Computed values

We ran DFT-r2SCAN on the (10-11) surface of Ti7Sn4 [R-3m] (4.8 Å film) and found that its mean NN distance is 2.632 Å, its extent of the slab's atomic coordinates along the surface normal is 2.826 Å and its shortest nearest-neighbor distance is 2.322 Å.

When a Cl substitutional on S (Cl(S)) in V5S4 [I4/m] (1 in 12) is calculated with DFT-PBEsol, the electronic density of states near the Fermi level (within about 0.4 eV) is 0.632 states/eV per atom.

We ran OFR2 on a Cd substitutional on Zn (Cd(Zn)) in Y5AgZn2 [Fmmm] (1 in 8) and found that its electronic density of states near the Fermi level (within about 0.4 eV) is 1.149 states/eV per atom.

When a neutral C-on-Si antisite defect (C(Si)) (next to 1 C) in SnSi4C2Ge3 [Cm] (30-atom cell) is calculated with HSE12s, the electronic density of states near the Fermi level (within about 0.4 eV) is 0.096 states/eV per atom.

We ran MS1 on PtS [P42/m] and found that its computed widest band gap in the vicinity of the Fermi level is 0.323 eV and its computed energy of the lowest unoccupied state relative to the highest occupied state is 0.323 eV. Experimentally, PtS (P42/mmc) has an optical gap of 0.8 eV (298 K).

When TiCo2Ni3Al4 [P4mm] is calculated with PET-OMat-S (machine-learned potential), the shear modulus (VRH average) is 68.34 GPa, the polycrystalline Young's modulus (Hill) is 179.8 GPa, the elastic tensor component C11 is 204.1 GPa, the elastic tensor component C12 is 141.8 GPa, the elastic tensor component C13 is 138.9 GPa and the elastic tensor component C33 is 217.5 GPa.

When Ga6NP3As2 [Pm] is calculated with PET-OMAD-S (machine-learned potential), the atomic volume is 19.2 Å³/atom.

When a (110)-oriented TaVRuAl surface [F-43m] (6.6 Å film) is calculated with v2-sregTM, the magnetic moment per atom is 0.46 μB per atom.

When a (100)-oriented ordered PbSe0.75Te0.25 surface [Imm2] (6.2 Å film) is calculated with DFT-PBEsol, the mean NN distance is 2.856 Å, the extent of the slab's atomic coordinates along the surface normal is 3.546 Å and the shortest nearest-neighbor distance is 2.797 Å.

When the (001) surface of ZnInGa [C2/m] (17.9 Å film) is calculated with DFT-HSE06 (remark: doubtful: it includes the strain energy of another functional's geometry), the surface energy σ is 0.77 J m-2.

We ran vdW-DF on half-Heusler ZrNiGe [F-43m] (remark: doubtful: it includes the strain energy of another functional's geometry) and found that its formation enthalpy is -0.69 eV/atom.

When the (11-20) surface of LiBaBi [P63/mmc] (9.9 Å film) is calculated with mBEEF, the EA is 2.55 eV.